Calculated properties

r²SCAN (Freysoldt) predicts that a fourfold-coordinated vacancy adjacent to one Al dopant in polar HfO₂ at Δμ(O) = −3 eV has an E_rel (first electron) of 1.13 eV, a vertical trap depth of the first electron of 2.96 eV, a defect correlation energy U of 0.278 eV and a binding energy E_bind of 0.721 eV.